Simulation summary

Pu3UCe2N6 (C2/m)
functional: r2SCAN
formation energy: -1.64 eV per atom

Pt5IrMn2 (Pbam)
functional: r2SCAN
formation energy: -0.44 eV per atom

ZnLi2Ge (P6_3/mmc)
functional: r2SCAN
formation energy: -0.39 eV per atom

Pd2RhBa8 (C2/m)
functional: r2SCAN+rVV10
formation energy: -0.24 eV per atom

Zn16Sc2Ge (R3m)
functional: r2SCAN
formation energy: -0.19 eV per atom

Au5Cu4Fe (P4/mmm)
functional: r2SCAN
formation energy: -0.02 eV per atom

InCu2La2 (Pbam)
functional: r2SCAN
formation energy: -0.37 eV per atom

Sr2Bi3V3O14 (P-1)
functional: r2SCAN
formation energy: -2.41 eV per atom

FrSrAsO4 (P21/m)
functional: r2SCAN
formation energy: -2.22 eV per atom

C32H16I2N8Sn (P-1)
functional: r2SCAN+rVV10
formation energy: 0.04 eV per atom

ZnScY (I4mm)
functional: r2SCAN
formation energy: -0.23 eV per atom

Bi2Pd9La (P4/mmm)
functional: r2SCAN
formation energy: -0.41 eV per atom

Li3CuFe2O6 (C2/m)
functional: r2SCAN+U
formation energy: -1.72 eV per atom

C15H16AgN3O3S (P-1)
functional: r2SCAN+rVV10
formation energy: -0.20 eV per atom

AgCdCr4Se8 (F-43m)
functional: r2SCAN
formation energy: -0.74 eV per atom

PdRb2O2 (Immm)
functional: r2SCAN
formation energy: -1.12 eV per atom

PuAu2Br6 (C2/c)
functional: r2SCAN+rVV10
formation energy: -0.86 eV per atom

Mn2RhO6 (P-31m)
functional: r2SCAN+U+rVV10
formation energy: -1.42 eV per atom

Pt8Ca3Ge (R3m)
functional: r2SCAN
formation energy: -0.80 eV per atom

InRbSiTe4 (P2_1/m)
functional: r2SCAN+rVV10
formation energy: -0.48 eV per atom

PuAuTlSe3 (Cmcm)
functional: r2SCAN+rVV10
formation energy: -0.96 eV per atom

CaRaSi (P4/nmm)
functional: r2SCAN
formation energy: -0.46 eV per atom

Mn3Si3O10 (C2/c)
functional: r2SCAN+U
formation energy: -2.59 eV per atom

AuBiTe2 (R-3m)
functional: r2SCAN+rVV10
formation energy: -0.09 eV per atom

PtRhMg (Imma)
functional: r2SCAN
formation energy: -0.45 eV per atom

TiPtS4 (P2/m)
functional: r2SCAN+rVV10
formation energy: -0.90 eV per atom

Zn4Au (I4/m)
functional: r2SCAN
formation energy: -0.10 eV per atom

Ir6Ru5Co (Immm)
functional: r2SCAN
formation energy: -0.01 eV per atom

Ga4Au3PdCa2 (P-4m2)
functional: r2SCAN
formation energy: -0.65 eV per atom

Ag2Ga2Sn (C2/m)
functional: r2SCAN
formation energy: 0.12 eV per atom

Mg(ClO3)2·6H2O (P21/c)
functional: r2SCAN+rVV10
formation energy: -0.97 eV per atom

CoLu2BaO5 (Pnma)
functional: r2SCAN+U
formation energy: -3.13 eV per atom